Simulation summary

Crystal  Symmetry  Case  Method  Remark  Result
4H-SiC  -  Pt at an interstitial site, 4H polytype, charge -1, spin 1/2, about C1 symmetry, nucleus: Si with 4 C at 1.84 to 1.89 Å, 2.98 Å from the atom with the most spin  PBEsol on HSE06 geometries  -  net spin on the atom (in its Voronoi cell) 0.015 electrons
monoclinic ZrO2  P21/c, No. 14  Ti–C complex (Ti_Zr–C_O), charge +1, spin 1/2, on the O site with 3 Zr at a mean 2.09 Å, about C1 symmetry, nucleus: Zr with 6 O at 2.04 to 2.28 Å and 1 C at 2.69 Å, 2.69 Å from the atom with the most spin  HSE  this charge is never the stable one  net spin on the atom (in its Voronoi cell) 0.019 electrons; net s spin on the atom (in its PAW sphere) 0.002 electrons; net p spin on the atom (in its PAW sphere) 0.001 electrons; net d spin on the atom (in its PAW sphere) 0.008 electrons; net f spin on the atom (in its PAW sphere) 0.001 electrons
cubic GaP  -  Cu on the Ga site, charge 0, spin 1, about C3v symmetry, nucleus: Ga with 4 P at 2.34 to 2.37 Å, 3.8 Å from the atom with the most spin, mean of 3 alike  PBEsol on HSE06 geometries  sensitive to the k-mesh  net spin on the atom (in its Voronoi cell) 0.011 electrons
HfSiO4  I41/amd, No. 141  La on the Hf site, charge 0, spin 1/2, about C1 symmetry, nucleus: La with 8 O at 2.30 to 2.48 Å, part of the defect, 4.85 Å from the atom with the most spin  DD-PBE0 on HSE06 geometries  the defect's images may have set the spin's place  net spin on the atom (in its Voronoi cell) 0.004 electrons
bixbyite Y2O3  -  Hf–F complex (Hf_Y–F_O), charge -2, spin 1, on the Y site with 6 O at a mean 2.28 Å, about C1 symmetry, nucleus: Y with 6 O at 2.28 to 2.35 Å, 3.75 Å from the atom with the most spin  PBEsol on HSE06 geometries  -  net spin on the atom (in its Voronoi cell) 0.163 electrons
zinc-blende Si0.5Ge0.5  -  Pd on the Si site, an ordered alloy, charge +1, spin 1/2, about C3v symmetry, nucleus: Ge with 4 Si at 2.40 Å, 3.86 Å from the atom with the most spin, mean of 3 alike  r²SCAN on HSE06 geometries  sensitive to the k-mesh  net spin on the atom (in its Voronoi cell) 0.030 electrons
HfZrO4  Pc  La on Hf's site next to a vacancy of O, polar orthorhombic phase, Hf and Zr in alternate (001) planes, charge +2, spin 1/2, on the O site with 2 Hf and 1 Zr at a mean 2.11 Å, about C1 symmetry, nucleus: La with 8 O at 2.28 to 3.24 Å, part of the defect, 4.7 Å from the atom with the most spin  DD-PBE0 on HSE06 geometries  the defect's images may have set the spin's place  net spin on the atom (in its Voronoi cell) 0.011 electrons
HfO2  Pca21, No. 29  vacancy–C complex (V_O–C_O), charge +3, spin 1/2, on the O site with 3 Hf at a mean 2.10 Å and the O site with 4 Hf at a mean 2.18 Å, about C1 symmetry, nucleus: Hf with 7 O at 2.03 to 2.26 Å, 4.72 Å from the atom with the most spin  r²SCAN on HSE06 geometries  the electron may be partly the host's own  net spin on the atom (in its Voronoi cell) 0.005 electrons
α-quartz SiO2  -  K–B complex (K_i–B_Si), charge +1, spin 1/2, about C1 symmetry, nucleus: Si with 4 O at 1.60 to 1.62 Å, 3.78 Å from the atom with the most spin  DD-PBE0 on HSE06 geometries  -  net spin on the atom (in its Voronoi cell) 0.000 electrons
zinc-blende GaAs  -  N–Ga complex (N_As–Ga_As), charge 0, spin 1, about Cs symmetry, nucleus: Ga with 3 As at 2.44 to 2.45 Å and 1 Ga at 2.59 Å, 2.59 Å from the atom with the most spin, mean of 2 alike  PBEsol on HSE06 geometries  the ground state is unsure  net spin on the atom (in its Voronoi cell) 0.197 electrons
diamond cubic Si  -  vanadium at an interstitial site adjacent to an Au substitutional, charge -1, spin 3/2, about C3v symmetry, nucleus: Si with 4 Si at 2.32 to 2.36 Å, 4.81 Å from the atom with the most spin, mean of 3 alike  PBEsol on HSE06 geometries  sensitive to the k-mesh  net spin on the atom (in its Voronoi cell) 0.027 electrons
sinoite (Si2N2O)  -  Co on the Si site, charge -2, spin 3/2, about C1 symmetry, nucleus: Si with 1 O at 1.56 Å and 3 N at 1.74 to 1.75 Å, 3.13 Å from the atom with the most spin  PBEsol on HSE06 geometries  -  net spin on the atom (in its Voronoi cell) 0.012 electrons